Calculated properties

Compound, System, Method, Remark, "log10(r_net / s⁻¹) per site at 250 °C, competing reactions neglected", "log10(r_net / s⁻¹) per site at 400 °C, competing reactions neglected", "log10(r_net / s⁻¹) per site at 550 °C, competing reactions neglected"
a-MoO₃ surface (4.1 OH nm⁻²) representing the native oxide of molybdenum, "reaction O-H* + MoO2Cl2 → O-MoO2Cl* + HCl at a full inhibitor layer of 3-hexyne (bound by hexyne + H* → C6H11*; 2.7 per nm²), less one molecule per cell,, A = 1.46 nm², P = 10 Pa", transition-state theory on optB88-vdW//r²SCAN+rVV10, "not checked against measurements; from a constrained structure, not a true saddle; one patch of a glass that a learned potential made; the products lie above the transition state; with estimated vibrations", -0.5, -0.6, -0.6